Calculations on a single gas-phase pair of neutral La and Pb atoms (lowest electronic state found) with scalar-relativistic r2SCAN yield a HOMO energy at 0.4 Å of -2.68 eV, a HOMO energy at 0.45 Å of -2.62 eV, a HOMO energy at 0.5 Å of -2.36 eV, a HOMO energy at 0.6 Å of -2.72 eV, a HOMO energy at 0.7 Å of -3.28 eV and a HOMO energy at 0.8 Å of -3.39 eV.